DFT results

## amorphous GaZnO_x (Ga/Zn = 1/2), O atom (bonded to 1 Ga and 3 Zn; 2.62 Å from the defect) at interstitial H (charge -1; as H on metal; nearest metals Zn at 1.6 Å, Zn at 2.0 Å, Zn at 2.7 Å, Zn at 2.9 Å and Zn at 3.0 Å)
LAK on r2SCAN geometries results
remark: such values missed their lab check; a learned potential made the glass; usually not the lowest form at this charge; includes a lasting rearrangement of the glass
¹⁷O quadrupolar coupling constant C_Q: -2.32 MHz

## clean (001)-oriented monoclinic HfO2 surface, surface Hf atom (bonded to 5 O, and to F of the adsorbate; 0.9 Å below the adsorbate-free surface's top heavy atom; Hf-O 1.92 to 2.41 Å, Hf-adsorbate F 2.08 Å) beside reacted hexafluorobutadiene (split into C4F4 (on Hf and O) and 2 × F (on Hf)), at a coverage of 0.95/nm²
r2SCAN ΔSCF on r2SCAN+rVV10 geometries results
remark: its lab check passed, but had no case like this; the surface is metastable, as it has a lower form; its calibration, in a metal, may not carry over; other products may be lower; less sure for a transition metal in a compound
E_B(Hf 4f7/2) (adsorbate-free surface E_vac = 0, calibrated to one experimental line): 22.43 eV